Simulation summary

[r²SCAN] tetragonal intermetallic RhIrGa4 (I41/amd, no. 141): interband part of Im ε(ω) at a photon energy of 0.5 eV = 27, interband part of Im ε(ω) at a photon energy of 0.75 eV = 31, interband part of Im ε(ω) at a photon energy of 1 eV = 34, interband part of Im ε(ω) at a photon energy of 1.25 eV = 23, interband part of Im ε(ω) at a photon energy of 1.5 eV = 14, interband part of Im ε(ω) at a photon energy of 2 eV = 8.5
[r²SCAN] VNi2Ir8 (C2/m): smallest iridium–iridium separation d_min = 2.62 Å, nearest-neighbour bond length d(Ni–Ir) = 2.63 Å, nearest-neighbour bond length d(V–Ir) = 2.65 Å
[r2SCAN+U] triclinic F7LiO3V3 (P1, no. 1): formation energy per atom = -2.90 eV per atom
[r2SCAN+rVV10] monoclinic SbSeTe2Y4 (P2/m, no. 10): zz component of the Sb electric-field-gradient tensor in its principal axis system = -1.05 ×10²¹ V/m², quadrupole asymmetry parameter for antimony = 0.73, magnitude of CQ(Sb) = 13.7 MHz, highest pure quadrupole resonance frequency of antimony = 3.79 MHz, zz component of the Se electric-field-gradient tensor in its principal axis system = -1.63 ×10²¹ V/m², quadrupole asymmetry parameter for selenium = 0.16
[r2SCAN+rVV10] orthorhombic niobium iridium sulfide (NbIrS4) (Pmn21, no. 31): Bader volume averaged over Ir sites = 15.0 Å³, Bader volume averaged over Nb sites = 11.5 Å³, Bader volume averaged over S sites = 22.3 Å³
[r2SCAN+rVV10] monoclinic barium tin sulfide (Ba6Sn7S20) (C2/c, no. 15): average partial charge on barium by Bader partitioning = 1.53 e, average partial charge on tin by Bader partitioning = 1.60 e, average partial charge on sulfur by Bader partitioning = -1.02 e
[r²SCAN] cubic intermetallic ScTiZn2 (Fm-3m, no. 225): absorption cross section per unit volume of a small sphere in water from 400 to 700 nm = 17 μm²/μm³, absorption cross section per unit volume of a small sphere in water from 700 to 1350 nm = 5.4 μm²/μm³
[r2SCAN shifted to the HSE06 gap] monoclinic silver rhodium chloride (Ag3RhCl6) (P21/c, no. 14): refractive index n (λ → ∞) = 2.27, high-frequency relative permittivity = 5.13, real part of the complex refractive index at 589 nm = 2.45, Δn (long-wavelength limit) = 0.085, birefringence Δn at 589 nm = 0.124, photon energy at which the direct absorption coefficient reaches 1 μm⁻¹ = 2.86 eV